Calculated properties

NiGeO<sub>3</sub> (space group R-3), (0001) surface plane, film thickness 4.5 Å by vdW-DF-cx (remark: doubtful: it includes the strain energy of another functional's geometry) → specific surface energy 1.1 J/m²
ThPt<sub>2</sub> (space group I4/mmm), (001) surface plane, film thickness 14.3 Å by HSE (remark: doubtful: it includes the strain energy of another functional's geometry) → specific surface energy 1.1 J/m²
Cu<sub>2</sub>SnS<sub>3</sub> (space group Cmc2<sub>1</sub>), (100) surface plane, film thickness 5.7 Å by PBEsol+U (remark: doubtful: it includes the strain energy of another functional's geometry) → specific surface energy 0.3 J/m²
Y<sub>2</sub>Pt<sub>6</sub>P (space group R-3m), (0001) surface plane, film thickness 5.7 Å by PET-OMAD-S (machine-learned potential) → specific surface energy 1.1 J/m²
Ag<sub>9</sub>Cu (space group P4/m), (110) surface plane, film thickness 9.0 Å by GGA-PBEsol → specific surface energy 1.3 J/m²
Ti10Sn7 (space group P-31m), (10-10) surface, 14.1 Å film by GGA-PBEsol → specific surface energy 1.7 J/m²
K2OsBr6 (space group C2/m), (110) surface, 11.7 Å film by HSE → specific surface energy 0.0 J/m²
Cu2GeSe2Te (space group Imm2), (010) surface, 11.9 Å film by r²SCAN → specific surface energy 0.3 J/m²
Hf<sub>5</sub>Ru<sub>4</sub>In (space group P4/mmm), (110) surface plane, film thickness 4.5 Å by HSE (remark: doubtful: it includes the strain energy of another functional's geometry) → specific surface energy 2.0 J/m²
TlInF<sub>3</sub> (space group C2/m), (010) surface plane, film thickness 8.7 Å by GGA-PBEsol → specific surface energy 0.3 J/m²
ZrCuAl (space group P-62m), (10-10) surface plane, film thickness 5.7 Å by GGA-PBEsol → specific surface energy 2.3 J/m²
BaWO4 (space group P21/m), (001) surface, 21.8 Å film by GGA-PBEsol → specific surface energy 0.3 J/m²